Calculated properties

According to r²SCAN+SOC, Zr3TiWSi3 (P-6c2, #188) has a density of states within about 0.4 eV of the Fermi level of 0.552 states/eV per atom.
According to r²SCAN, V_Pd^{0} (site 1 of 4) in Fe2RhPd9 (P4/mmm, #123) (48-atom cell) has a density of states within about 0.4 eV of the Fermi level of 0.854 states/eV per atom, a spin polarisation near the Fermi level of -50.69 %, a net spin moment of the cell of 45.22 μB and a largest spin moment on one atom of 3.602 μB.
According to PBEsol, Zn substituting for Pd in MgPd2Cu (P4/mmm) (1 in 16) has a density of states within about 0.4 eV of the Fermi level of 0.327 states/eV per atom.
According to WC, In3Au2Sb2P3 (Cm, #8) has a density of states within about 0.4 eV of the Fermi level of 0.480 states/eV per atom.
At the r²SCAN level, Mn_Co in SrCo2C2 (I4/mmm, #139) (1 in 10) shows a density of states within about 0.4 eV of the Fermi level of 0.342 states/eV per atom.
At the TM level, B_i^{0} in Ba2La4Sb3O2 (I4/mmm, #139) (33-atom cell) shows a density of states within about 0.4 eV of the Fermi level of 0.463 states/eV per atom.
According to HISS, Hf_Sn in diamond cubic tin (1 in 32) has a density of states within about 0.4 eV of the Fermi level of 0.022 states/eV per atom.
At the PBEsol level, Zn_Cu in BaLaCuO4 (I4mm, #107) (1 in 5) (remark: doubtful: the average over energy may be far from the value at the Fermi level itself, and can even change the other way) shows a density of states within about 0.4 eV of the Fermi level of 0.266 states/eV per atom.
At the OFR2 level, Ta_Zr^{0} in Y3Zr3TaN8 (R-3m, #166) (30-atom cell) shows a density of states within about 0.4 eV of the Fermi level of 0.200 states/eV per atom.
At the PBEsol level, a neutral Sr vacancy (10-fold site) in Sr3Cr2O8 (R-3m) (26-atom cell) shows a density of states within about 0.4 eV of the Fermi level of 0.445 states/eV per atom, a spin polarisation near the Fermi level of 54.20 %, a net spin moment of the cell of 1.997 μB and a largest spin moment on one atom of 0.754 μB.
According to r²SCAN, Sn substituting for Ta (next to 4 Ga, 8 Ta and 3 Zr) in ZrTa3Ga2 (Fmm2) (1 in 18) has a density of states within about 0.4 eV of the Fermi level of 0.460 states/eV per atom.
According to LDA, TiMo3Te8 (P-6m2, #187) has a density of states within about 0.4 eV of the Fermi level of 0.294 states/eV per atom.
According to r²SCAN-L, H_i^{0} in TaNbMo5P7 (P3m1, #156) (42-atom cell) has a density of states within about 0.4 eV of the Fermi level of 0.433 states/eV per atom.
According to r²SCAN, Ga substituting for Cd in Pt5CdP (P4/mmm) (1 in 4) has a density of states within about 0.4 eV of the Fermi level of 0.355 states/eV per atom.
At the HSE06 level, Te_P in BaAlP2O8 (P-3m1, #164) (25% Te) shows a density of states within about 0.4 eV of the Fermi level of 0.327 states/eV per atom.
According to r²SCAN, Cd_Ag in Ti3Ag (P4/nmm, #129) (1 in 8) has a density of states within about 0.4 eV of the Fermi level of 1.086 states/eV per atom.
According to PBEsol, Ag_Mg in MgIrZn2 (I-4m2, #119) (1 in 9) has a density of states within about 0.4 eV of the Fermi level of 0.376 states/eV per atom.
According to PBEsol, WPt3 (Pmmn, #59) has a density of states within about 0.4 eV of the Fermi level of 0.587 states/eV per atom.
At the OFR2 level, NbWSSe3 (Pmn21, #31) shows a density of states within about 0.4 eV of the Fermi level of 0.426 states/eV per atom.
At the r²SCAN level, V_Ba^{0} (site 1 of 2) in Ba6PtAu2Zn (R3, #146) (30-atom cell) shows a density of states within about 0.4 eV of the Fermi level of 0.755 states/eV per atom.
According to HSE06, a neutral Pt-on-Ru antisite (site 2 of 4) in Ti2Ru4PtAl3 (R3m) (30-atom cell) has a density of states within about 0.4 eV of the Fermi level of 0.163 states/eV per atom.
At the rVV10 level, a neutral Li interstitial in NbVI6 (P-31m) (24-atom cell) (remark: doubtful: the cell isn't fully relaxed) shows a density of states within about 0.4 eV of the Fermi level of 0.715 states/eV per atom, a spin polarisation near the Fermi level of -7.56 %, a net spin moment of the cell of 4.617 μB and a largest spin moment on one atom of 2.331 μB.
At the PBEsol level, MnFePtNi9 (Amm2) shows a density of states within about 0.4 eV of the Fermi level of 1.214 states/eV per atom, a spin polarisation near the Fermi level of -30.96 %, a largest spin moment on one atom of 3.194 μB and an energy of mixing from Fe2PtNi9 and Mn2PtNi9 in the Cmmm structure of 0.225 meV/atom.
According to PBEsol, N_O (next to 2 Nb and 1 V) in VNbO4 (P2/c, #13) (1 in 16) has a density of states within about 0.4 eV of the Fermi level of 0.465 states/eV per atom, a spin polarisation near the Fermi level of 92.04 %, a net spin moment of the cell of 7 μB and a largest spin moment on one atom of 1.385 μB.